Q: What does r²SCAN+rVV10 give for a Ge atom (bonded to 2 H, and to O of the surface) of intact adsorbed GeH2 on hydroxylated α-Al2O3(0001), with 15.3 bridging OH per nm² (coverage 0.73 per nm²)?
A: The smallest bond length d(Ge–H) is 1.59 angstrom, the Ge-H bond length (max) is 1.60 angstrom, the d(Ge–O_surf) is 2.06 angstrom and the vertical position with respect to the top non-H surface atom prior to adsorption is 2.1 angstrom.

Q: What does r²SCAN+rVV10 give for a Ge atom (in GeH3; bonded to 3 H, and to Ge of the surface) of reacted GeH4 (split into GeH3 (on Ge) and H (on Ge)) on bare (100)-oriented germanium surface with asymmetric dimers in a primitive (2×2) pattern (0.78 nm⁻² coverage) (remark: other products may be lower)?
A: The smallest bond length d(Ge–H) is 1.52 angstrom, the Ge-H bond length (max) is 1.53 angstrom, the bond distance r(Ge–Ge) to the surface is 2.42 angstrom and the vertical position with respect to the top non-H surface atom prior to adsorption is 1.9 angstrom.

Q: What does r²SCAN+rVV10 give for a Ge atom (in Ge2H5; bonded to 3 H and Ge) of reacted Ge2H6 (split into Ge2H5 (on Cu) and H (on Cu)) on clean (111) surface of copper (1.14 nm⁻² coverage) (remark: other products may be lower)?
A: The smallest bond length d(Ge–H) is 1.53 angstrom, the Ge-H bond length (max) is 1.59 angstrom, the bonded Ge–Ge distance is 2.44 angstrom and the vertical position with respect to the top non-H surface atom prior to adsorption is 3.0 angstrom.

Task: estimate the r²SCAN+rVV10 result for a Ge atom (in GeH2; bonded to 2 H, and to O and Si of the surface) of reacted GeH2 (turned into GeH3O (with OH from the slab, on Si)) on α-cristobalite SiO2(101) with 4.9 Q³ silanols/nm² (0.61 nm⁻² coverage) (remark: other products may be lower).
Answer: smallest bond length d(Ge–H) 1.52 angstrom, Ge-H bond length (max) 1.53 angstrom, d(Ge–O_surf) 1.82 angstrom, d(Ge–Si_surf) 2.38 angstrom and vertical position with respect to the top non-H surface atom prior to adsorption 0.5 angstrom